DFT results

| crystal | case | functional | remark | layer-resolved out-of-plane cation–anion polar shift (cation layer 2) [Å] | layer-resolved out-of-plane cation–anion polar shift (cation layer 3) [Å] | layer-resolved out-of-plane cation–anion polar shift (cation layer 4) [Å] | layer-resolved out-of-plane cation–anion polar shift (cation layer 5) [Å] | layer-resolved out-of-plane cation–anion polar shift (cation layer 6) [Å] | layer-resolved out-of-plane cation–anion polar shift (cation layer 7) [Å] |
|---|---|---|---|---|---|---|---|---|---|
| short-circuited TiN(111)/Hf0.5Zr0.5O2(001)/TiN(111) capacitor with a polar Pca2_1 film and Ti-terminated electrodes | 8 cation planes thick, ordered alloy, rock-salt TiN strained to fit the film, abrupt single-domain model, polarization counted from cubic fluorite, with Ru in place of the metal of the electrode's first plane at its top interface, polarized toward the top interface, planes counted from the interface that the polarization points away from | r2SCAN+rVV10 | not checked against measurements | 0.34 | 0.35 | 0.35 | 0.36 | 0.37 | 0.38 |